Calculated properties

r2SCAN+rVV10 predicts that a top Hf atom (originally bonded to 6 F) carrying 3 NH2 (the surface has 3 F fewer) on HfF4(100) (1.52 nm² cell) has an atoms-in-molecules (AIM) Bader charge of Hf of 2.73 e, a Σq_Bader over the ligands of -1.68 e, a Δz of the Hf atom (positive outward) of 0.04 angstrom, a shortest Hf–surface bond length of 2.07 angstrom and a number of surface bonds retained by the Hf atom of 3.
r2SCAN+rVV10 gives a top Hf atom (originally bonded to 6 F) carrying 3 I (the surface has 3 F fewer) on non-crystalline HfOF2 (1.39 nm² cell) (remark: a state may be metastable; one site of one small amorphous model) an atoms-in-molecules (AIM) Bader charge of Hf of 2.48 e, a Σq_Bader over the ligands of -1.52 e, a Δz of the Hf atom (positive outward) of 0.62 angstrom, a shortest Hf–surface bond length of 2.04 angstrom and a number of surface bonds retained by the Hf atom of 3.